| formula | symmetry | system | method | lattice constant a [Å] | lattice constant b [Å] | lattice constant c [Å] | mean distance from the doped site to its 6 nearest neighbours [Å] | change in volume per atom [%] |
|---|---|---|---|---|---|---|---|---|
| sodium chromite | C2/m | sodium-site cadmium (Cd_{Na}), site fraction 1/8 | DFT (PBE) | 5.160 | 3.039 | 5.721 | 2.412 | 2.462 |